## 4H-SiC, B at an interstitial site, 4H polytype, charge 0, spin 1/2, about Cs symmetry, nucleus: C with 4 Si at 1.84 to 1.91 Å, 2.63 Å from the atom with the most spin, mean of 2 alike
PBEsol on HSE06 geometries results
remark: this charge is never the stable one
carbon-13 contact hyperfine coupling: 18.0 MHz
axial component b of the carbon-13 hyperfine tensor (A∥ = a + 2b): 2.59 MHz
net spin within the atom's Voronoi cell: 0.028 electrons

## diamond (C), substitutional F impurity, charge -1, spin 1, about C3v symmetry, nucleus: C with 4 C at 1.54 to 1.56 Å, 2.56 Å from the atom with the most spin, mean of 6 alike
r²SCAN on HSE06 geometries results
remark: in a test radical the isotropic part was over 25% off the all-electron value
carbon-13 contact hyperfine coupling: 4.64 MHz
axial component b of the carbon-13 hyperfine tensor (A∥ = a + 2b): 0.68 MHz

## Si, defect pair of a substitutional Au impurity and a substitutional C impurity, charge 0, spin 1/2, about Cs symmetry, nucleus: C with 3 Si at 1.93 Å and 1 Au at 2.23 Å, part of the defect, 4.08 Å from the atom with the most spin
HSE06 hybrid DFT results
carbon-13 contact hyperfine coupling: -4.76 MHz
axial component b of the carbon-13 hyperfine tensor (A∥ = a + 2b): 2.15 MHz
net spin within the atom's Voronoi cell: 0.015 electrons
PAW-sphere s spin population of the atom: -0.001 electrons
p-projected spin magnetization within the atom's PAW sphere: 0.005 electrons